We ran r2SCAN meta-GGA on Pt2SSe3 (space group P-3m1) (remark: doubtful: it includes the strain energy of another functional's geometry) and found that its E_f is -0.45 eV/atom.

When FeCu2Al4 (space group I4/mmm) is calculated with DFT-LDA (remark: doubtful: it includes the strain energy of another functional's geometry), the E_f is -0.27 eV/atom.

When CuAlI4 (space group I-4) is calculated with HSE06 hybrid DFT, the E_f is -0.77 eV/atom.

We ran HSE06 hybrid DFT on Ag3As11 (space group Cm) and found that its E_f is -0.02 eV/atom.

We ran HSE06 hybrid DFT on MgRh2PdB (space group P4/mmm) and found that its E_f is -0.56 eV/atom.

We ran r²SCAN+rVV10 on Tl2MnSnTe4 (space group I-42m) (remark: doubtful: it includes the strain energy of another functional's geometry) and found that its E_f is -0.39 eV/atom.

We ran optB86b-vdW on Zr3O (space group P6322) (remark: doubtful: it includes the strain energy of another functional's geometry) and found that its E_f is -1.52 eV/atom.

We ran PET-OMAD-S (machine-learned potential) on Ti3Mo3C4N2 (space group P4mm) and found that its E_f is -0.71 eV/atom.

When Cs2CaCdBi2 (space group P-4m2) is calculated with r2SCAN meta-GGA, the E_f is -0.72 eV/atom.

When VSbO5 (space group C2/c) is calculated with rSCAN (remark: doubtful: it includes the strain energy of another functional's geometry), the E_f is -2.02 eV/atom.

When YCuIn3 (space group I4mm) is calculated with r²SCAN+SOC, the E_f is -0.36 eV/atom.

When PtPd5As (space group P4/mmm) is calculated with SevenNet-0 (machine-learned potential), the E_f is -0.20 eV/atom.

When LaY2InN (space group P4/mmm) is calculated with r2SCAN meta-GGA, the E_f is -1.13 eV/atom.

We ran LAK on MgGaAlSe3Te (space group P1) and found that its E_f is -0.91 eV/atom.

We ran HSE06 hybrid DFT on Nb3Mo2Rh (space group P4/mmm) (remark: doubtful: it includes the strain energy of another functional's geometry) and found that its E_f is -0.29 eV/atom.

When LaY2HfO (space group P4/mmm) is calculated with SCAN, the E_f is -1.18 eV/atom.

When Y2S (space group P6_3mc) is calculated with HSE06 hybrid DFT, the E_f is -1.47 eV/atom.

When ordered MgS0.75Te0.25 (space group R3m) is calculated with DFT (PBEsol), the E_f is -1.23 eV/atom.

When Pt2CdAl (space group P4/mmm) is calculated with r2SCAN meta-GGA, the E_f is -0.81 eV/atom.

We ran rVV10 on ScSiTe3 (space group P-31m) and found that its E_f is -0.64 eV/atom.

When Zr2GaSb3 (space group P-4m2) is calculated with rVV10 (remark: doubtful: it includes the strain energy of another functional's geometry), the E_f is -0.48 eV/atom.

When K5AgO2Te (space group P4/mmm) is calculated with MACE-MPA-0 (machine-learned potential), the E_f is -1.08 eV/atom.

We ran DFT (PBEsol) on ordered Ta0.25Nb0.75Pd (space group I4/mmm) and found that its E_f is -0.34 eV/atom.

We ran vdW-DF3-opt2 on In2Al5P3Sb4 (space group R3m) (remark: doubtful: it includes the strain energy of another functional's geometry) and found that its E_f is -0.22 eV/atom.